Calculated properties

We ran GFN1-xTB (tight binding) on Ga5 N4 Sb1 (No. 160) (-0.5% (0001) biaxial strain) and found that its energy difference ΔE with respect to the unstrained lattice is 0.439 meV/atom and its average in-plane stress (tensile positive) is -0.964 GPa.
When Pb7 S6 Se2 Sn1 (No. 10) (+1.5% (100) biaxial strain) is calculated with MACE-MPA-0 (machine-learned potential), the energy difference ΔE with respect to the unstrained lattice is 3.195 meV/atom and the average in-plane stress (tensile positive) is 1.214 GPa.
When vanadium(IV) sulfide (VS2) (No. 136) (strained +1.12% in shear between [001] and [110]) is calculated with PET-MAD-S 1.6 (machine-learned potential), the energy difference ΔE with respect to the unstrained lattice is 0.536 meV/atom and the shear stress is 0.877 GPa.
We ran HSE06 hybrid DFT on Ag1 Ba1 Bi1 Sr1 (No. 216) (-2% (111) biaxial strain) and found that its energy difference ΔE with respect to the unstrained lattice is 5.354 meV/atom and its average in-plane stress (tensile positive) is -1.174 GPa.
When As6 Ga4 In3 Sb1 (No. 160) (+2% (0001) biaxial strain) is calculated with PET-OMAD-S (machine-learned potential), the energy difference ΔE with respect to the unstrained lattice is 7.029 meV/atom and the average in-plane stress (tensile positive) is 2.150 GPa.
We ran r2SCAN meta-GGA on As6 Ga7 Sb1 (No. 160) (+2% (0001) biaxial strain) and found that its energy difference ΔE with respect to the unstrained lattice is 8.658 meV/atom and its average in-plane stress (tensile positive) is 2.931 GPa.
When BaGe7P12 (R-3) (+2% biaxial strain in the (0001) plane) is calculated with r2SCAN meta-GGA, the energy difference ΔE with respect to the unstrained lattice is 6.415 meV/atom and the average in-plane stress (tensile positive) is 2.356 GPa.
When Cu2 O4 Sr1 (No. 88) (strained +2.4% in shear between [110] and [001]) is calculated with r2SCAN meta-GGA, the energy difference ΔE with respect to the unstrained lattice is 1.041 meV/atom and the shear stress is 1.153 GPa.
We ran Stillinger-Weber (force field) on ordered Zn0.2Hg0.8Se0.4Te0.6 (No. 119) (+1% (001) biaxial strain) and found that its energy difference ΔE with respect to the unstrained lattice is 1.078 meV/atom and its average in-plane stress (tensile positive) is 0.569 GPa.
When Co7 Rh1 (No. 225) (+1.5% (001) biaxial strain) is calculated with GGA-PBEsol, the energy difference ΔE with respect to the unstrained lattice is 4.172 meV/atom and the average in-plane stress (tensile positive) is 3.973 GPa.
We ran r2SCAN meta-GGA on Au2 Ge1 O4 Sr1 (No. 23) (uniaxial [010] strain of -2%) and found that its energy difference ΔE with respect to the unstrained lattice is 2.381 meV/atom and its σ (uniaxial, tension positive) is -2.209 GPa.
When C18H14N2S4 (No. 14) (+1% (100) biaxial strain, out-of-plane dimension fixed) is calculated with r2SCAN+D4, the energy difference ΔE with respect to the unstrained lattice is 0.169 meV/atom and the average in-plane stress (tensile positive) is 0.242 GPa.